Simulation summary

[r2SCAN+rVV10] amorphous La51Nb49 oxide (remark: a learned potential made the glass; this method failed its lab check; its conductivities tend to be low): Allen-Feldman thermal conductivity at 300 K = 0.714 W/(m K), thermal diffusivity at 300 K = 0.326 mm²/s
[r2SCAN+rVV10] a-Si0.69Ca0.31O0.759N0.621 (remark: a learned potential made the glass; this method failed its lab check; its conductivities tend to be low): Allen-Feldman thermal conductivity at 300 K = 0.977 W/(m K), thermal diffusivity at 300 K = 0.477 mm²/s
[r2SCAN+rVV10] amorphous 60TiO2-40PbO (mol%) (remark: a learned potential made the glass; this method failed its lab check; its conductivities tend to be low): Allen-Feldman thermal conductivity at 300 K = 0.643 W/(m K), thermal diffusivity at 300 K = 0.294 mm²/s
[r2SCAN+rVV10] amorphous 42.7La2O3-16.2Nb2O5-29.1HfO2-12Bi2O3 (mol%) (remark: a learned potential made the glass; this method failed its lab check; its conductivities tend to be low): Allen-Feldman thermal conductivity at 300 K = 0.687 W/(m K), thermal diffusivity at 300 K = 0.315 mm²/s
[r2SCAN+rVV10] amorphous Si56Li29Y15 oxide (remark: a learned potential made the glass; this method failed its lab check; its conductivities tend to be low): Allen-Feldman thermal conductivity at 300 K = 0.870 W/(m K), thermal diffusivity at 300 K = 0.403 mm²/s
[r2SCAN+rVV10] a-Ge8Se36S56 (remark: a learned potential made the glass; this method failed its lab check; its conductivities tend to be low): Allen-Feldman thermal conductivity at 300 K = 0.128 W/(m K), thermal diffusivity at 300 K = 0.0989 mm²/s
[r2SCAN+rVV10] amorphous 71.4SiO2-19B2O3-9.5ZrO2 (mol%) (remark: a learned potential made the glass; this method failed its lab check; its conductivities tend to be low): Allen-Feldman thermal conductivity at 300 K = 0.688 W/(m K), thermal diffusivity at 300 K = 0.414 mm²/s
[r2SCAN+rVV10] a-Ge24As30Te46 (remark: a learned potential made the glass; this method failed its lab check; its conductivities tend to be low): Allen-Feldman thermal conductivity at 300 K = 0.132 W/(m K), thermal diffusivity at 300 K = 0.105 mm²/s
[r2SCAN+rVV10] amorphous 58.8SiO2-17.6La2O3-23.5HfO2 (mol%) (remark: a learned potential made the glass; this method failed its lab check; its conductivities tend to be low): Allen-Feldman thermal conductivity at 300 K = 0.606 W/(m K), thermal diffusivity at 300 K = 0.298 mm²/s
[r2SCAN+rVV10] amorphous Al68Hf27La5 oxide (remark: a learned potential made the glass; this method failed its lab check; its conductivities tend to be low): Allen-Feldman thermal conductivity at 300 K = 1.01 W/(m K), thermal diffusivity at 300 K = 0.407 mm²/s
[r2SCAN+rVV10] a-Si65N25H10 (2.243 g/cm3) (remark: a learned potential made the glass; this method failed its lab check; its conductivities tend to be low): Allen-Feldman thermal conductivity at 300 K = 0.703 W/(m K), thermal diffusivity at 300 K = 0.415 mm²/s
[r2SCAN+rVV10] amorphous 94.2SiO2·5.8La2O3 (remark: a learned potential made the glass; this method failed its lab check; its conductivities tend to be low): Allen-Feldman thermal conductivity at 300 K = 0.857 W/(m K), thermal diffusivity at 300 K = 0.493 mm²/s
[r2SCAN+rVV10] amorphous 86.5SiO2·9.4ZrO2·4.2Al2O3 (remark: a learned potential made the glass; the cells have voids; this method failed its lab check; its conductivities tend to be low): Allen-Feldman thermal conductivity at 300 K = 0.793 W/(m K), thermal diffusivity at 300 K = 0.484 mm²/s
[r2SCAN+rVV10] amorphous 85.7SiO2-14.3P2O5 (mol%) (remark: a learned potential made the glass; this method failed its lab check; its conductivities tend to be low): Allen-Feldman thermal conductivity at 300 K = 0.803 W/(m K), thermal diffusivity at 300 K = 0.486 mm²/s
[r2SCAN+rVV10] a-Ge8Sb29Te10Se53 (remark: a learned potential made the glass; this method failed its lab check; its conductivities tend to be low): Allen-Feldman thermal conductivity at 300 K = 0.155 W/(m K), thermal diffusivity at 300 K = 0.122 mm²/s
[r2SCAN+rVV10] amorphous Si92H8 at 2.391 g/cm³ (remark: a learned potential made the glass; this method failed its lab check; its conductivities tend to be low): Allen-Feldman thermal conductivity at 300 K = 0.722 W/(m K), thermal diffusivity at 300 K = 0.410 mm²/s